Simulation summary

r²SCAN+rVV10 gives a surface O atom (bonded to Si, and to V of the adsorbate; 0.3 Å below the adsorbate-free surface's top heavy atom) beside the adsorbed product of the step O-VO(OiPr)2* + H → O-VO(OiPr)* + iPrOH (earlier: VO(OiPr)3 binds at O-H and loses OiPr as iPrOH) on α-cristobalite SiO2(101) with 4.9 single silanols per nm² (coverage 0.61 per nm²) (remark: the product may have lower forms) a d_O-Si of 1.60 Å and a bond length between surface O and adsorbate V of 1.85 Å.